formula & space group & system & theory & result \\
\hline
Si3GeC4 & Amm2 & - & PET-OMat-S (machine-learned potential) & modulus of rigidity (Hill average) 140.3 GPa; Young's modulus E in the Hill approximation 335.7 GPa; ΔE$_{mix}$ vs. P42/mnm SiC and P42/mnm GeC 11.38 meV atom⁻¹; Poisson's ratio from the Hill-averaged bulk and shear moduli 0.196; Vickers hardness (empirical model) 21.19 GPa; longitudinal sound velocity v$_l$ (polycrystalline) 9.969 km s⁻¹ \\
MgRh$_2$Ga$_4$ & P4$_2$/mnm & - & GGA-PBEsol & mean density of states in a window of roughly ±0.4 eV centred on E$_F$ 0.384 states/eV per atom \\
BaCaPtAl & R3m & - & HSE06 & mean density of states in a window of roughly ±0.4 eV centred on E$_F$ 0.753 states/eV per atom \\
CeRuSi$_3$ & I4mm & point defect $\mathrm{Pd_{Ru}}$, substituted fraction x = 1/5 & GGA-PBEsol & substitution energy 0.03 eV \\